Relaxed structures from a DFT study of interstitial N at the Si core of the Frank partial of vacancy type in SiC (P63mc)

They can include metastable forms and reference structures, such as a clean host or a free molecule. Learned potentials proposed many of the starting structures, and made any amorphous part.

The defect in the perfect supercell (C384NSi384, charge +1, net moment 2 μB), relaxed in r2SCAN:
769
Lattice="15.992 -20.1532 0 15.992 20.1532 0 0 0 12.3107" pbc="T T T"
C 17.762 -15.745 0.003
C 10.657 -13.223 0
C 15.99 -13.221 -0.001
C 21.321 -13.23 0
Si 14.211 -12.588 -0.001
Si 19.545 -12.596 0
C 8.884 -10.702 -0.001
C 14.215 -10.697 0
C 19.545 -10.703 0
Si 10.66 -10.075 -0.001
Si 15.992 -10.074 0
Si 21.323 -10.078 0
C 10.664 -8.188 -0.001
C 15.993 -8.188 0
C 21.323 -8.19 0
Si 12.441 -7.557 0
Si 17.77 -7.557 0
Si 23.099 -7.559 0
C 12.444 -5.663 -0.001
C 17.771 -5.664 0
C 23.099 -5.664 0
Si 10.669 -5.041 -0.001
Si 15.995 -5.039 0
Si 21.321 -5.04 0
Si 26.649 -5.041 -0.001
C 10.671 -3.153 -0.001
C 15.994 -3.151 0
C 21.32 -3.152 0
C 26.648 -3.15 -0.001
Si 14.219 -2.52 0
Si 19.543 -2.52 0
Si 24.867 -2.52 -0.001
C 14.217 -0.625 0
C 19.541 -0.626 0
Si 15.992 -0.001 0
Si 21.314 -0.001 0
C 10.666 1.887 -0.001
C 15.991 1.887 0
C 21.317 1.887 0
Si 7.12 2.522 -0.001
Si 12.442 2.519 -0.001
Si 17.767 2.518 0
Si 23.09 2.52 0
C 7.109 4.413 0
C 12.439 4.414 0
C 17.767 4.413 0
C 23.095 4.414 0
Si 5.332 5.037 -0.001
Si 10.663 5.038 -0.001
Si 15.991 5.036 0
Si 21.318 5.036 0
Si 26.643 5.044 -0.001
C 10.661 6.926 0
C 15.991 6.925 0
C 21.32 6.924 -0.001
Si 8.885 7.557 0
Si 14.214 7.555 0
Si 19.544 7.553 -0.001
Si 24.872 7.558 -0.001
C 19.546 9.448 -0.001
C 8.884 9.451 0
C 14.214 9.45 0
Si 10.661 10.074 0
Si 15.991 10.069 -0.001
C 10.661 11.964 0
C 15.992 11.959 -0.001
Si 12.437 12.593 0
C 12.437 14.491 0
C 17.775 14.474 0
C 15.993 16.983 0.005
Si 14.205 17.631 0.001
Si 15.067 -17.589 1.539
C 15.089 -15.715 1.539
Si 13.311 -15.099 1.539
Si 18.654 -15.114 1.539
C 13.321 -13.217 1.539
C 18.655 -13.229 1.539
Si 11.543 -12.589 1.539
Si 16.879 -12.591 1.539
C 11.548 -10.698 1.539
C 16.88 -10.7 1.539
C 22.211 -10.703 1.539
Si 7.997 -10.081 1.539
Si 13.326 -10.074 1.539
Si 18.658 -10.077 1.539
C 8.001 -8.194 1.539
C 13.328 -8.188 1.539
C 18.658 -8.19 1.539
C 23.988 -8.19 1.539
Si 9.778 -7.56 1.539
Si 15.105 -7.556 1.539
Si 20.435 -7.558 1.539
Si 25.764 -7.559 1.539
C 9.783 -5.666 1.539
C 15.107 -5.663 1.539
C 20.435 -5.664 1.539
C 25.764 -5.663 1.539
Si 8.01 -5.047 1.539
Si 13.332 -5.039 1.539
Si 18.658 -5.04 1.539
Si 23.985 -5.04 1.539
C 2.764 -3.257 1.538
C 8.014 -3.157 1.539
C 13.332 -3.151 1.539
C 18.657 -3.152 1.539
C 23.984 -3.151 1.539
C 29.313 -3.143 1.539
Si 6.245 -2.53 1.539
Si 11.558 -2.521 1.539
Si 16.881 -2.52 1.539
Si 22.205 -2.52 1.539
Si 27.527 -2.519 1.539
C 1.365 -0.972 1.538
C 6.25 -0.631 1.539
C 11.556 -0.626 1.539
C 16.879 -0.625 1.539
C 22.202 -0.626 1.539
C 27.505 -0.622 1.539
N 0.272 -0.226 1.539
Si 2.926 -0.009 1.538
Si 8.023 -0.003 1.539
Si 13.332 -0.001 1.539
Si 18.654 -0.001 1.539
Si 23.973 0 1.539
Si 29.257 0.011 1.539
C 2.658 1.852 1.539
C 8.004 1.886 1.539
C 13.328 1.888 1.539
C 18.654 1.887 1.539
C 23.979 1.888 1.539
C 29.298 1.897 1.539
Si 4.455 2.519 1.539
Si 9.781 2.52 1.539
Si 15.104 2.519 1.539
Si 20.429 2.518 1.539
Si 25.751 2.523 1.539
C 4.438 4.408 1.539
C 9.774 4.414 1.539
C 15.103 4.413 1.539
C 20.431 4.413 1.539
C 25.759 4.416 1.539
Si 7.999 5.039 1.539
Si 13.327 5.037 1.539
Si 18.654 5.036 1.539
Si 23.981 5.039 1.539
C 7.996 6.926 1.539
C 13.326 6.925 1.539
C 18.655 6.924 1.539
C 23.985 6.926 1.539
Si 6.22 7.556 1.539
Si 11.549 7.556 1.539
Si 16.879 7.553 1.539
Si 22.208 7.554 1.539
C 16.88 9.449 1.539
C 22.212 9.448 1.539
C 11.549 9.451 1.539
Si 7.996 10.075 1.539
Si 13.325 10.072 1.539
Si 18.659 10.067 1.539
C 13.325 11.962 1.539
C 18.664 11.956 1.539
Si 15.101 12.583 1.539
Si 20.453 12.567 1.539
C 20.473 14.449 1.539
C 15.101 14.481 1.539
Si 18.706 15.037 1.538
Si 13.323 15.111 1.539
Si 16.981 17.391 1.539
C 15.949 -18.191 3.106
Si 17.761 -17.638 3.085
C 17.763 -15.745 3.074
Si 15.985 -15.104 3.081
C 10.657 -13.223 3.078
C 15.99 -13.221 3.078
C 21.321 -13.23 3.077
Si 14.211 -12.588 3.078
Si 19.545 -12.596 3.077
C 8.884 -10.702 3.078
C 14.215 -10.697 3.078
C 19.546 -10.703 3.077
Si 10.66 -10.075 3.078
Si 15.992 -10.074 3.078
Si 21.323 -10.078 3.077
C 10.664 -8.188 3.078
C 15.993 -8.188 3.077
C 21.323 -8.19 3.077
Si 7.116 -7.566 3.079
Si 12.441 -7.557 3.078
Si 17.77 -7.557 3.078
Si 23.099 -7.559 3.078
C 7.124 -5.672 3.08
C 12.444 -5.663 3.078
C 17.771 -5.664 3.077
C 23.099 -5.664 3.078
Si 5.352 -5.058 3.079
Si 10.669 -5.041 3.078
Si 15.995 -5.039 3.078
Si 21.321 -5.04 3.078
Si 26.649 -5.041 3.078
C 5.364 -3.167 3.081
C 10.671 -3.153 3.078
C 15.994 -3.151 3.078
C 21.32 -3.152 3.078
C 26.648 -3.15 3.078
Si 3.598 -2.553 3.085
Si 8.899 -2.523 3.079
Si 14.219 -2.52 3.078
Si 19.543 -2.52 3.078
Si 24.867 -2.52 3.078
C 3.645 -0.647 3.114
C 8.898 -0.627 3.081
C 14.217 -0.625 3.078
C 19.541 -0.626 3.077
C 24.859 -0.625 3.079
C 30.109 -0.619 3.11
Si 5.401 -0.004 3.098
Si 10.673 -0.001 3.079
Si 15.992 -0.001 3.078
Si 21.314 -0.001 3.078
Si 26.625 0.003 3.082
C 5.341 1.884 3.079
C 10.666 1.887 3.078
C 15.991 1.887 3.078
C 21.317 1.887 3.078
C 26.64 1.891 3.079
Si 7.12 2.522 3.078
Si 12.442 2.519 3.078
Si 17.767 2.518 3.078
Si 23.09 2.52 3.078
Si 28.409 2.531 3.083
C 7.109 4.413 3.077
C 12.439 4.414 3.078
C 17.767 4.413 3.078
C 23.095 4.414 3.078
C 28.422 4.422 3.079
Si 5.332 5.037 3.079
Si 10.663 5.038 3.078
Si 15.991 5.036 3.078
Si 21.318 5.036 3.078
Si 26.643 5.044 3.078
C 10.661 6.926 3.078
C 15.991 6.925 3.078
C 21.32 6.924 3.078
Si 8.885 7.557 3.078
Si 14.214 7.555 3.078
Si 19.544 7.553 3.078
Si 24.872 7.558 3.078
C 19.546 9.448 3.079
C 8.884 9.451 3.078
C 14.214 9.45 3.078
Si 10.661 10.074 3.078
Si 15.991 10.069 3.078
Si 21.325 10.066 3.08
C 10.661 11.964 3.078
C 15.992 11.959 3.078
C 21.331 11.952 3.083
Si 12.437 12.593 3.078
Si 17.772 12.578 3.08
C 12.437 14.491 3.077
C 17.775 14.474 3.077
Si 15.989 15.082 3.083
C 15.993 16.984 3.072
Si 14.205 17.631 3.076
Si 31.786 0.128 3.205
Si 15.071 -17.584 4.649
C 15.089 -15.71 4.627
Si 13.311 -15.097 4.62
Si 18.656 -15.115 4.615
C 13.32 -13.216 4.617
C 18.655 -13.229 4.615
Si 11.543 -12.589 4.617
Si 16.88 -12.59 4.617
C 11.548 -10.697 4.617
C 16.881 -10.699 4.616
C 22.211 -10.703 4.616
Si 7.997 -10.08 4.618
Si 13.326 -10.074 4.617
Si 18.658 -10.076 4.616
C 8 -8.192 4.619
C 13.329 -8.187 4.617
C 18.658 -8.189 4.616
C 23.988 -8.19 4.616
Si 9.778 -7.559 4.617
Si 15.106 -7.556 4.616
Si 20.435 -7.558 4.616
Si 25.763 -7.559 4.617
C 9.781 -5.665 4.618
C 15.107 -5.663 4.616
C 20.435 -5.664 4.616
C 25.764 -5.663 4.617
Si 8.008 -5.044 4.618
Si 13.332 -5.039 4.617
Si 18.658 -5.04 4.616
Si 23.985 -5.041 4.617
C 8.012 -3.156 4.619
C 13.332 -3.151 4.617
C 18.657 -3.152 4.616
C 23.984 -3.151 4.617
C 29.317 -3.151 4.616
C 2.668 -3.148 4.611
Si 6.242 -2.528 4.622
Si 11.558 -2.52 4.617
Si 16.881 -2.52 4.616
Si 22.205 -2.52 4.617
Si 27.531 -2.521 4.619
C 0.866 -0.606 4.566
C 6.252 -0.631 4.634
C 11.556 -0.625 4.618
C 16.879 -0.625 4.616
C 22.201 -0.626 4.617
C 27.502 -0.624 4.629
Si 2.672 0.002 4.602
Si 8.021 -0.002 4.625
Si 13.332 -0.001 4.617
Si 18.654 -0.001 4.616
Si 23.972 0 4.618
C 2.663 1.885 4.613
C 8.002 1.887 4.618
C 13.328 1.888 4.617
C 18.654 1.887 4.616
C 23.978 1.888 4.617
C 29.297 1.9 4.626
Si 4.447 2.518 4.616
Si 9.78 2.52 4.617
Si 15.104 2.519 4.617
Si 20.428 2.519 4.616
Si 25.75 2.523 4.619
C 4.44 4.41 4.615
C 9.774 4.414 4.617
C 15.103 4.413 4.617
C 20.43 4.413 4.616
C 25.758 4.417 4.617
Si 7.998 5.038 4.617
Si 13.327 5.037 4.617
Si 18.654 5.036 4.617
Si 23.98 5.039 4.617
C 7.995 6.925 4.617
C 13.326 6.926 4.617
C 18.655 6.925 4.617
C 23.985 6.926 4.617
Si 6.219 7.556 4.616
Si 11.549 7.556 4.617
Si 16.879 7.554 4.617
Si 22.208 7.555 4.617
C 16.88 9.45 4.617
C 22.212 9.448 4.619
C 11.549 9.451 4.616
Si 7.996 10.075 4.616
Si 13.325 10.073 4.616
Si 18.658 10.069 4.618
C 13.326 11.963 4.617
C 18.66 11.959 4.619
Si 15.102 12.587 4.619
Si 20.438 12.588 4.617
C 15.102 14.485 4.621
C 20.439 14.487 4.615
Si 13.323 15.111 4.618
Si 18.662 15.106 4.615
Si 16.88 17.636 4.599
Si 29.254 0.009 4.651
C 3.546 -0.625 6.149
C 15.994 17.013 6.148
C 15.982 -18.256 6.157
Si 17.765 -17.63 6.156
C 17.763 -15.738 6.154
Si 15.988 -15.099 6.161
C 10.657 -13.223 6.155
C 15.991 -13.218 6.157
C 21.321 -13.229 6.155
Si 14.212 -12.588 6.156
Si 19.546 -12.596 6.155
C 8.884 -10.701 6.156
C 14.215 -10.697 6.155
C 19.545 -10.703 6.155
Si 10.661 -10.075 6.156
Si 15.992 -10.073 6.155
Si 21.323 -10.078 6.155
C 10.664 -8.188 6.156
C 15.994 -8.187 6.155
C 21.323 -8.19 6.155
Si 7.111 -7.56 6.155
Si 12.441 -7.556 6.155
Si 17.77 -7.557 6.155
Si 23.099 -7.559 6.155
C 7.112 -5.664 6.155
C 12.443 -5.663 6.156
C 17.771 -5.664 6.155
C 23.099 -5.665 6.155
Si 5.336 -5.043 6.155
Si 10.669 -5.04 6.156
Si 15.995 -5.039 6.155
Si 21.321 -5.041 6.155
Si 26.649 -5.041 6.156
C 5.334 -3.152 6.154
C 10.67 -3.152 6.157
C 15.995 -3.151 6.155
C 21.32 -3.152 6.155
C 26.649 -3.152 6.157
Si 3.558 -2.521 6.155
Si 8.897 -2.522 6.158
Si 14.22 -2.52 6.155
Si 19.543 -2.52 6.155
Si 24.868 -2.52 6.156
C 8.898 -0.627 6.161
C 14.219 -0.625 6.155
C 19.54 -0.626 6.155
C 24.857 -0.625 6.16
C 30.194 -0.619 6.156
Si 5.335 -0.003 6.155
Si 10.673 -0.001 6.158
Si 15.993 -0.001 6.155
Si 21.313 -0.001 6.155
Si 26.624 0.003 6.164
Si 31.969 0.01 6.158
C 5.33 1.885 6.154
C 10.665 1.887 6.156
C 15.991 1.887 6.155
C 21.315 1.887 6.155
C 26.637 1.892 6.159
Si 7.111 2.518 6.155
Si 12.442 2.519 6.156
Si 17.766 2.518 6.155
Si 23.088 2.52 6.155
Si 28.407 2.532 6.162
C 7.107 4.412 6.155
C 12.438 4.414 6.155
C 17.767 4.413 6.155
C 23.093 4.414 6.155
C 28.419 4.423 6.158
Si 5.331 5.037 6.155
Si 10.662 5.037 6.156
Si 15.991 5.037 6.155
Si 21.317 5.037 6.155
Si 26.642 5.045 6.156
C 10.661 6.926 6.155
C 15.991 6.925 6.155
C 21.319 6.925 6.156
Si 8.884 7.557 6.155
Si 14.214 7.556 6.155
Si 19.544 7.555 6.156
Si 24.872 7.559 6.156
C 19.546 9.45 6.156
C 8.884 9.451 6.155
C 14.215 9.452 6.155
Si 10.661 10.075 6.155
Si 15.992 10.072 6.156
Si 21.323 10.073 6.156
C 10.661 11.964 6.155
C 15.993 11.963 6.156
C 21.325 11.963 6.156
Si 12.437 12.594 6.156
Si 17.77 12.592 6.155
C 12.437 14.491 6.156
C 17.771 14.491 6.154
Si 15.994 15.115 6.155
Si 14.21 17.635 6.155
Si 15.091 -17.623 7.694
C 15.096 -15.731 7.694
Si 13.317 -15.105 7.694
Si 18.656 -15.113 7.694
C 13.323 -13.221 7.694
C 18.656 -13.227 7.694
Si 11.545 -12.591 7.694
Si 16.881 -12.587 7.694
C 11.55 -10.698 7.694
C 16.881 -10.697 7.694
C 22.21 -10.703 7.694
Si 7.996 -10.078 7.694
Si 13.326 -10.073 7.694
Si 18.658 -10.076 7.694
C 7.998 -8.189 7.694
C 13.329 -8.187 7.694
C 18.659 -8.189 7.694
C 23.987 -8.19 7.694
Si 9.776 -7.558 7.694
Si 15.106 -7.556 7.694
Si 20.435 -7.558 7.694
Si 25.763 -7.56 7.694
C 9.777 -5.663 7.694
C 15.107 -5.663 7.694
C 20.435 -5.664 7.694
C 25.763 -5.664 7.694
Si 8.002 -5.041 7.694
Si 13.332 -5.039 7.694
Si 18.658 -5.04 7.694
Si 23.985 -5.041 7.694
C 8.001 -3.151 7.694
C 13.333 -3.151 7.694
C 18.657 -3.152 7.694
C 23.983 -3.153 7.694
C 2.666 -3.149 7.694
C 29.317 -3.148 7.694
Si 6.225 -2.522 7.694
Si 11.559 -2.52 7.694
Si 16.881 -2.52 7.694
Si 22.205 -2.521 7.694
Si 27.535 -2.519 7.694
C 0.884 -0.62 7.695
C 6.218 -0.627 7.694
C 11.56 -0.626 7.694
C 16.879 -0.625 7.694
C 22.198 -0.626 7.694
C 27.529 -0.622 7.694
Si 2.666 0.002 7.694
Si 8.003 -0.003 7.694
Si 13.334 -0.001 7.694
Si 18.654 -0.001 7.694
Si 23.968 0 7.694
Si 29.302 0.007 7.694
C 2.661 1.889 7.694
C 7.997 1.886 7.694
C 13.329 1.888 7.694
C 18.654 1.887 7.694
C 23.975 1.889 7.694
C 29.307 1.895 7.694
Si 4.443 2.519 7.694
Si 9.777 2.518 7.694
Si 15.104 2.519 7.694
Si 20.428 2.519 7.694
Si 25.746 2.525 7.694
C 4.44 4.412 7.694
C 9.773 4.413 7.694
C 15.103 4.413 7.694
C 20.43 4.413 7.694
C 25.755 4.418 7.694
Si 7.997 5.037 7.694
Si 13.327 5.037 7.694
Si 18.654 5.036 7.694
Si 23.979 5.04 7.694
C 7.995 6.925 7.694
C 13.326 6.926 7.694
C 18.655 6.925 7.694
C 23.984 6.927 7.694
Si 6.219 7.556 7.694
Si 11.55 7.557 7.694
Si 16.879 7.555 7.694
Si 22.207 7.557 7.694
C 11.55 9.452 7.694
C 16.881 9.451 7.694
C 22.211 9.451 7.694
Si 7.995 10.075 7.694
Si 13.326 10.075 7.694
Si 18.657 10.073 7.694
C 13.328 11.966 7.694
C 18.659 11.964 7.694
Si 15.104 12.595 7.694
Si 20.437 12.593 7.694
C 15.105 14.496 7.694
C 20.437 14.49 7.694
Si 13.325 15.114 7.694
Si 18.661 15.112 7.694
Si 16.881 17.634 7.694
C 15.982 -18.256 9.232
Si 17.765 -17.63 9.232
C 17.763 -15.738 9.234
Si 15.988 -15.099 9.227
C 10.657 -13.223 9.232
C 15.991 -13.218 9.231
C 21.321 -13.229 9.233
Si 14.212 -12.587 9.232
Si 19.546 -12.596 9.233
C 8.884 -10.701 9.232
C 14.215 -10.697 9.233
C 19.545 -10.703 9.233
Si 10.661 -10.075 9.232
Si 15.992 -10.073 9.233
Si 21.323 -10.078 9.233
C 10.664 -8.188 9.232
C 15.994 -8.187 9.233
C 21.323 -8.19 9.233
Si 7.111 -7.56 9.232
Si 12.441 -7.556 9.232
Si 17.77 -7.557 9.233
Si 23.099 -7.559 9.233
C 7.112 -5.664 9.233
C 12.443 -5.663 9.232
C 17.771 -5.664 9.233
C 23.099 -5.665 9.233
Si 5.336 -5.043 9.233
Si 10.669 -5.04 9.232
Si 15.995 -5.039 9.233
Si 21.321 -5.041 9.233
Si 26.649 -5.041 9.232
C 5.334 -3.152 9.234
C 10.67 -3.152 9.231
C 15.995 -3.151 9.233
C 21.32 -3.152 9.233
C 26.649 -3.152 9.231
Si 3.558 -2.521 9.233
Si 8.897 -2.522 9.23
Si 14.22 -2.52 9.233
Si 19.543 -2.52 9.233
Si 24.868 -2.52 9.232
C 3.546 -0.625 9.239
C 8.898 -0.627 9.227
C 14.219 -0.625 9.233
C 19.54 -0.626 9.233
C 24.857 -0.625 9.229
C 30.194 -0.619 9.232
Si 5.336 -0.003 9.233
Si 10.673 -0.001 9.23
Si 15.993 -0.001 9.233
Si 21.313 -0.001 9.233
Si 26.624 0.003 9.224
Si 31.969 0.01 9.231
C 5.33 1.885 9.233
C 10.665 1.887 9.232
C 15.991 1.887 9.233
C 21.315 1.887 9.233
C 26.637 1.892 9.229
Si 7.111 2.518 9.233
Si 12.442 2.519 9.232
Si 17.766 2.518 9.233
Si 23.088 2.52 9.233
Si 28.407 2.532 9.226
C 7.107 4.412 9.233
C 12.438 4.414 9.232
C 17.767 4.413 9.233
C 23.093 4.414 9.233
C 28.419 4.423 9.23
Si 5.331 5.037 9.233
Si 10.662 5.037 9.232
Si 15.991 5.037 9.233
Si 21.317 5.037 9.233
Si 26.642 5.045 9.232
C 10.661 6.926 9.232
C 15.991 6.925 9.233
C 21.319 6.925 9.232
Si 8.884 7.557 9.232
Si 14.214 7.556 9.233
Si 19.544 7.555 9.232
Si 24.872 7.559 9.232
C 19.546 9.45 9.232
C 8.884 9.451 9.233
C 14.215 9.452 9.233
Si 10.661 10.075 9.233
Si 15.992 10.072 9.232
Si 21.323 10.073 9.232
C 10.661 11.964 9.233
C 15.993 11.963 9.232
C 21.325 11.963 9.232
Si 12.437 12.594 9.232
Si 17.77 12.592 9.232
C 12.437 14.49 9.232
C 17.771 14.491 9.233
Si 15.994 15.115 9.233
C 15.994 17.013 9.24
Si 14.21 17.635 9.233
Si 15.07 -17.584 10.739
Si 29.254 0.009 10.738
C 15.089 -15.709 10.761
Si 13.311 -15.097 10.768
Si 18.656 -15.115 10.773
C 13.32 -13.216 10.771
C 18.655 -13.229 10.773
Si 11.543 -12.589 10.771
Si 16.88 -12.59 10.771
C 11.548 -10.697 10.771
C 16.881 -10.699 10.772
C 22.211 -10.703 10.772
Si 7.997 -10.08 10.77
Si 13.326 -10.074 10.771
Si 18.658 -10.076 10.772
C 8 -8.192 10.769
C 13.329 -8.187 10.771
C 18.658 -8.189 10.772
C 23.988 -8.19 10.772
Si 9.778 -7.559 10.771
Si 15.106 -7.556 10.772
Si 20.435 -7.558 10.772
Si 25.763 -7.559 10.771
C 9.781 -5.665 10.77
C 15.107 -5.663 10.771
C 20.435 -5.664 10.772
C 25.764 -5.663 10.771
Si 8.008 -5.044 10.77
Si 13.332 -5.039 10.771
Si 18.658 -5.04 10.772
Si 23.985 -5.041 10.771
C 8.012 -3.155 10.768
C 13.332 -3.151 10.771
C 18.657 -3.152 10.772
C 23.984 -3.151 10.771
C 29.317 -3.151 10.772
C 2.668 -3.148 10.777
Si 6.242 -2.528 10.766
Si 11.558 -2.52 10.771
Si 16.881 -2.52 10.772
Si 22.205 -2.52 10.771
Si 27.531 -2.521 10.769
C 0.866 -0.607 10.823
C 6.252 -0.631 10.754
C 11.556 -0.625 10.77
C 16.879 -0.625 10.772
C 22.201 -0.626 10.771
C 27.501 -0.624 10.759
Si 2.672 0.002 10.786
Si 8.021 -0.002 10.763
Si 13.332 -0.001 10.771
Si 18.654 -0.001 10.772
Si 23.972 0 10.77
C 2.663 1.885 10.774
C 8.002 1.887 10.77
C 13.328 1.888 10.771
C 18.654 1.887 10.772
C 23.978 1.888 10.771
C 29.297 1.9 10.762
Si 4.447 2.518 10.772
Si 9.78 2.52 10.771
Si 15.104 2.519 10.771
Si 20.428 2.519 10.772
Si 25.75 2.523 10.77
C 4.44 4.41 10.773
C 9.774 4.414 10.771
C 15.103 4.413 10.771
C 20.43 4.413 10.772
C 25.758 4.417 10.771
Si 7.998 5.038 10.771
Si 13.327 5.037 10.771
Si 18.654 5.036 10.771
Si 23.98 5.039 10.771
C 7.995 6.925 10.771
C 13.326 6.926 10.771
C 18.655 6.925 10.771
C 23.985 6.926 10.771
Si 6.219 7.556 10.772
Si 11.549 7.556 10.771
Si 16.879 7.554 10.771
Si 22.208 7.555 10.771
C 16.88 9.45 10.771
C 22.212 9.448 10.769
C 11.549 9.451 10.772
Si 7.996 10.075 10.772
Si 13.325 10.073 10.772
Si 18.658 10.069 10.77
C 13.326 11.963 10.771
C 18.66 11.959 10.769
Si 15.102 12.587 10.769
Si 20.438 12.588 10.771
C 15.102 14.484 10.767
C 20.439 14.487 10.773
Si 13.323 15.111 10.77
Si 18.662 15.106 10.772
Si 16.88 17.635 10.789
Si 31.785 0.129 12.183
C 15.949 -18.191 12.282
Si 17.761 -17.638 12.303
Si 15.985 -15.104 12.307
Si 7.116 -7.566 12.309
C 7.124 -5.672 12.308
Si 5.353 -5.058 12.309
C 5.364 -3.167 12.307
Si 3.598 -2.553 12.302
Si 8.899 -2.523 12.309
C 3.645 -0.647 12.274
C 8.898 -0.627 12.307
C 24.858 -0.625 12.309
C 30.108 -0.619 12.278
Si 5.401 -0.004 12.29
Si 10.673 -0.001 12.309
Si 26.625 0.003 12.306
C 5.341 1.884 12.309
C 26.639 1.891 12.309
Si 28.409 2.531 12.305
C 28.422 4.422 12.309
Si 21.325 10.066 12.308
C 21.331 11.952 12.305
Si 17.772 12.578 12.308
Si 15.989 15.082 12.305
